First-principles data

* SrCu4As2(0001) surface (R-3m, #166): r2SCAN+rVV10 γ_surf 1.24 J/m²
* Zr5VSb2(1 1 0) surface (I4/mcm, #140): r2SCAN γ_surf 1.28 J/m²
* HoTi2Ga4(1 0 1) surface (I4/mmm, #139): r2SCAN γ_surf 1.40 J/m²
* InAlN2(1 2 0) surface (Pna21, #33): r2SCAN γ_surf 1.87 J/m²
* Tm2Hg(1 1 0) surface (I4/mmm, #139): r2SCAN+rVV10 γ_surf 1.21 J/m²
* Li3LuO3(0001) surface (R-3, #148): r2SCAN γ_surf 0.72 J/m²
* HfRhSi(2 1 0) surface (Pnma, #62): r2SCAN γ_surf 2.12 J/m²
* TiCuSn(11-24) surface (P63mc, #186): r2SCAN+rVV10 γ_surf 1.59 J/m²
* YSb(PO4)2(3 1 0) surface (I-4m2, #119): r2SCAN γ_surf 0.61 J/m²
* SrPd2Sn2(0 1 0) surface (P21/m, #11): r2SCAN γ_surf 0.86 J/m²
* Ba2Zn3As2O2(1 0 5) surface (I4/mmm, #139): r2SCAN γ_surf 0.58 J/m²
* GdCo2Ge2(0 0 1) surface (I4/mmm, #139): r2SCAN γ_surf 1.44 J/m²
* ErCd4 (Imma), (121) surface: r2SCAN γ_surf 0.78 J/m²
* AgCdGaTe3 (Cc), (101) surface: r2SCAN+rVV10 γ_surf 0.38 J/m²
* YNi4Cu8(1 1 0) surface (I4/mmm, #139), no spin: r2SCAN γ_surf 1.85 J/m²
* Dy2Hg3(0001) surface (R-3m, #166): r2SCAN γ_surf 1.03 J/m²
* α-Zr (P63/mmc), (11-23) surface: r2SCAN γ_surf 1.93 J/m²; vs experimental value: Zr (α (hcp), P63/mmc): mean surface energy = 1.9 J/m²
* HoAlO3(2 1 0) surface (Pm-3m, #221): r2SCAN (remark: perhaps lowered by a distortion) γ_surf 1.50 J/m²
* Cu2BeGeS4 (I-4), (101) surface: r2SCAN (remark: may be polar) γ_surf 0.64 J/m²
* ZrMnFe(0 1 1) surface (Amm2, #38): r2SCAN γ_surf 2.12 J/m²
* KPtIn6(1 1 1) surface (P4/mmm, #123): r2SCAN γ_surf 0.67 J/m²
* Pd4Au3 (C2/m), (112) surface: r2SCAN γ_surf 1.28 J/m²
* Co2MnSn(2 1 0) surface (Fm-3m, #225): r2SCAN γ_surf 1.87 J/m²
* CuHg2BS4(1 1 0) surface (I-4, #82): r2SCAN γ_surf 0.34 J/m²
* BeGaAlTe4 (I-4), (110) surface: r2SCAN (remark: may be polar) γ_surf 0.48 J/m²
* ZnAl2GeN4(1 0 2) surface (I-42m, #121): r2SCAN γ_surf 2.30 J/m²
* Na2HgF6(1 1 0) surface (Pnnm, #58): r2SCAN γ_surf 0.27 J/m²
* MgNi4Al8(1 1 1) surface (I4/mmm, #139), no spin: r2SCAN γ_surf 1.50 J/m²
* In3GaBi4(2 2 1) surface (P-43m, #215): r2SCAN+rVV10 γ_surf 0.45 J/m²
* TmScIn (P63/mmc), (21-30) surface: r2SCAN γ_surf 1.24 J/m²
* Nb5GaSb2 (I4/mcm), (112) surface: r2SCAN γ_surf 1.76 J/m²
* Ba4In2Te2S5 (P4/mbm), (100) surface: r2SCAN+rVV10 γ_surf 0.59 J/m²